Crystal & Symmetry & Functional & Remark & ΔE$_f$ [eV atom⁻¹] \\
\hline
trigonal AlGeP & P3m1 & OFR2 & doubtful: it includes the strain energy of another functional's geometry & -0.39 \\
rhombohedral Ni$_4$In$_2$Sn & R-3m & r2SCAN & doubtful: it includes the strain energy of another functional's geometry & 0.21 \\
orthorhombic Ni$_5$Sn & Cmmm & PBEsol & - & -0.12 \\
cubic MnRh & Pm-3m & BEEF-vdW & - & -0.23 \\